Calculated properties

Calculations on K8SnSb4 (Fd-3m) (at 300 K) with r²SCAN+rVV10 yield a frequency at 50% cumulative lattice thermal conductivity for 100 nm grains of 27 cm⁻¹ and a frequency at 90% cumulative lattice thermal conductivity for 100 nm grains of 84 cm⁻¹.
Calculations on monoclinic SrMg2Ga2N4 (Cm) (at 300 K) with r2SCAN meta-GGA yield a frequency at 50% cumulative lattice thermal conductivity for 100 nm grains of 106 cm⁻¹ and a frequency at 90% cumulative lattice thermal conductivity for 100 nm grains of 307 cm⁻¹.
With r²SCAN+U, we obtain for orthorhombic CrVO4 (Cmcm) (at 300 K) a frequency at 50% cumulative lattice thermal conductivity for 100 nm grains of 130 cm⁻¹ and a frequency at 90% cumulative lattice thermal conductivity for 100 nm grains of 290 cm⁻¹.
With r²SCAN+U+rVV10, we obtain for rhombohedral nickel bromide (R-3m) (at 600 K) a frequency at 50% cumulative lattice thermal conductivity for 100 nm grains of 72 cm⁻¹ and a frequency at 90% cumulative lattice thermal conductivity for 100 nm grains of 116 cm⁻¹.
Calculations on trigonal HfVBr6 (P-31m) (at 600 K) with r²SCAN+U+rVV10 yield a frequency at 50% cumulative lattice thermal conductivity for 100 nm grains of 36 cm⁻¹ and a frequency at 90% cumulative lattice thermal conductivity for 100 nm grains of 99 cm⁻¹.
Calculations on double perovskite Ca2GaNbO6 (at 600 K) with r2SCAN meta-GGA yield a frequency at 50% cumulative lattice thermal conductivity for 100 nm grains of 96 cm⁻¹ and a frequency at 90% cumulative lattice thermal conductivity for 100 nm grains of 306 cm⁻¹.
Calculations on tetragonal lanthanum fluorosulfide (P4/nmm) (at 600 K) with r2SCAN meta-GGA yield a frequency at 50% cumulative lattice thermal conductivity for 100 nm grains of 77 cm⁻¹ and a frequency at 90% cumulative lattice thermal conductivity for 100 nm grains of 203 cm⁻¹.
Calculations on Cu2MgF6 (Pnnm) (at 300 K) with r2SCAN meta-GGA yield a frequency at 50% cumulative lattice thermal conductivity for 100 nm grains of 70 cm⁻¹ and a frequency at 90% cumulative lattice thermal conductivity for 100 nm grains of 205 cm⁻¹.